Calculated properties

We ran SCAN on Ni₁₂Al₂BiSb (Fmm2) (remark: doubtful: it includes the strain energy of another functional's geometry) and found that its formation energy from the elements is -0.17 eV atom⁻¹.

When FeCu (P4/mmm) is calculated with PBEsol, the longitudinal sound speed in the polycrystalline material is 5.367 km s⁻¹, the transverse sound velocity v_t of the polycrystalline aggregate is 2.657 km s⁻¹ and the θ_D from elastic constants is 396.0 K.